First-principles data

trigonal NiTeS (P3m1, #156), atomically thin sheet, layer count 1 by rVV10 → ΔH_f -0.07 eV per atom
monoclinic PdSnS₄ (P2/m, #10), atomically thin sheet, layer count 1 by HSE12s (remark: doubtful: this k-mesh is coarse for a metal) → ionization potential (IP) 7.04 eV
orthorhombic Ta₄V₂MnCo₅ (Amm2, #38) by SevenNet-0 (machine-learned potential) → polycrystalline transverse sound velocity 1.958 km s⁻¹, Debye temperature from elastic constants 277.6 K
orthorhombic BaCoSi₂ (Pmmn, #59), (100) facet, slab thickness = 9.7 Å by PBEsol → computed bandgap 0.00 eV
CdAl4SbAs3Se (Pm) by PBEsol → electron band mass 0.10 m_e
tetragonal Y₆Ag₄AlGa (I4/mmm, #139) by optB88-vdW → DOS near E_F (about ±0.4 eV) 0.786 states/eV per atom
tetragonal NaAlSe₂ (I-42d, #122) by revTPSS (remark: doubtful: it includes the strain energy of another functional's geometry) → ΔH_f -1.08 eV per atom
trigonal HfPt₂S₃Se₃ (P3m1, #156), neutral V_Se center (site 1 of 3), simulation box of 36 atoms by LDA → computed occupied-unoccupied gap 0.062 eV
TiVPt6 (P4/mmm), Au substituting for Pt (next to 8 Pt and 4 V), 1 in 24 by MACE-MPA-0 (machine-learned potential) → substitutional energy 0.94 eV
Ti₆Bi₂N, (0001) surface slab, ca. 14 Å thick, in the ordered crystal's own setting, outermost Bi sites occupied by Sb by LDA → DOS near E_F (about ±0.2 eV) 1.291 states/eV per atom, largest local spin magnetic moment μ_spin 0.000 μB
Zr2RhPt3Si4 (P-4m2) by r2SCAN → length of lattice vector a 3.864 angstrom, c-axis length 10.65 angstrom
tetragonal CaMgGe (P4/nmm, #129), (001) facet, slab thickness = 14.6 Å by PET-OMat-S+D3(BJ) (machine-learned potential) → specific surface energy 0.67 J m-2